At the HISS level, an N vacancy near the interface of Si3N4 on the polar faces of GaN (1.4 Å into the GaN from interface 1, the Ga face, (0001), of GaN against Si3N4, total charge +1, reaction: the N vacancy + H2 → 2 H on its cations) (remark: one path at one site in one model; the start is hardly a minimum; not checked against measurements) shows a forward barrier of 0.02 eV and a reaction energy (final less initial state) of -2.18 eV.
According to HSE, an O vacancy near the interface of SiO2 on polar 4H-SiC surfaces (3.1 Å into the amorphous SiO2 from interface 1, the Si face, (0001), of 4H-SiC against SiO2, total charge 0, reaction: Si-Si + H2 → Si-H + H-Si) (remark: one path at one site in one model; not checked against measurements) has a forward barrier of 1.74 eV, a reverse barrier of 2.55 eV and a reaction energy (final less initial state) of -0.81 eV.
At the HSE level, a regular Si-Si bond near the interface of nitrided SiO2 on Si(001) (1.2 Å into the Si from interface 1, total charge 0, reaction: Si-Si + NH3 → Si-NH2 + H-Si) (remark: one path at one site in one model; not checked against measurements) shows a forward barrier of 2.14 eV, a reverse barrier of 1.42 eV and a reaction energy (final less initial state) of 0.71 eV.
According to HISS, a threefold-coordinated Si atom with one dangling bond and three Si neighbours, near the interface between HfSiO4 and Si(001) (0.6 Å into the Si from interface 1, the upper (001) face of Si against HfSiO4, total charge 0, reaction: Si• + HF → Si-F + H) (remark: one path at one site in one model; the released atom ends up bonded, not free; more than one step, with one saddle converged; not checked against measurements) has a forward barrier of 1.31 eV and a reverse barrier of 0.55 eV.
At the HSE level, V_O near the a-SiO2/a-InGaZnO4 interface, model 2 (0.4 Å into the amorphous SiO2 from interface 1, total charge +1, reaction: H in the O vacancy → the vacancy + H on a nearby anion) (remark: one path at one site in one model; an end point may not be fully relaxed; may include a change elsewhere in the stack; more than one step, with one saddle converged; not checked against measurements) shows a forward barrier of 2.41 eV.
At the RPBE level, a •Si≡SiO2 dangling-bond center close to the interface between SiO2 and (110)-oriented Si0.75Ge0.25 biaxially strained to Si (1.4 Å into the amorphous SiO2 from interface 1, total charge 0, reaction: Si• + HF → Si-F + H) (remark: one path at one site in one model; not checked against measurements) shows a forward barrier of 0.64 eV, a reverse barrier of 1.54 eV and a reaction energy (final less initial state) of -0.89 eV.